Computed values

ωB97M-V//ωB97X-D3(BJ) gives the gas-phase dissociation InH3(OMe2)⁻ (in loosely held pieces) → InH3⁻ + Me2O (remark: not checked against measurements) a D(0 K) of 0.20 eV.
ωB97M-V//ωB97X-D3(BJ) predicts that removal of one neutral fluorine atom from SeF$_3$⁺ in vacuum to leave SeF$_2$⁺ (remark: not checked against measurements) has a D(0 K) of 3.72 eV.
ωB97M-V//ωB97X-D3(BJ) gives cleavage of the free Cu(CO) cation into Cu⁺ and a neutral CO fragment (remark: not checked against measurements) a D(0 K) of 1.59 eV.
ωB97M-V//ωB97X-D3(BJ) predicts that the reaction Cu(CO)3⁺(g) → Cu(CO)2⁺(g) + CO(g) (remark: not checked against measurements) has a D(0 K) of 0.80 eV.
ωB97M-V//ωB97X-D3(BJ) gives the gas-phase dissociation HfH(vinyl)3⁺ (rearranged) → HfH(vinyl)2 + C2H3⁺ (remark: not checked against measurements) a D(0 K) of 5.71 eV.
ωB97M-V//ωB97X-D3(BJ) predicts that the gas-phase dissociation SF3Cl⁺ (in loosely held pieces) → SF3⁺ + Cl (remark: not checked against measurements) has a D(0 K) of 0.30 eV.
ωB97M-V//ωB97X-D3(BJ) gives the dissociation of rearranged SrH$_2$⁺ into SrH⁺ and H in the gas phase (remark: not checked against measurements) a D(0 K) of 2.18 eV.
ωB97M-V//ωB97X-D3(BJ) predicts that the Fe(CO)$_2$⁺ + NO dissociation channel of isolated Fe(CO)$_2$(NO)⁺ (remark: not checked against measurements; spin-contaminated) has a D(0 K) of 1.13 eV.
ωB97M-V//ωB97X-D3(BJ) predicts that the gas-phase dissociation c-Si6H12⁻ → H11Si6 (SMILES [SiH]1[SiH2][SiH2][SiH2][SiH2][SiH2]1) + H⁻ (parent molecule: cyclohexasilane) (remark: not checked against measurements) has a D(0 K) of 3.03 eV.
ωB97M-V//ωB97X-D3(BJ) predicts that the gas-phase dissociation SnMe(OH)⁺ → SnMe + OH⁺ (remark: not checked against measurements) has a D(0 K) of 8.66 eV.
ωB97M-V//ωB97X-D3(BJ) predicts that the breakup of the free Zn(OH)$_2$⁻ ion into separated Zn(OH) and OH⁻ fragments (remark: not checked against measurements) has a D(0 K) of 2.69 eV.
ωB97M-V//ωB97X-D3(BJ) gives the fragmentation pathway [C$_2$H$_5$Cl]⁺ → CH$_2$ClCH$_2$ + [H]⁺ (gas phase) (parent molecule: chloroethane) (remark: not checked against measurements) a D(0 K) of 6.93 eV.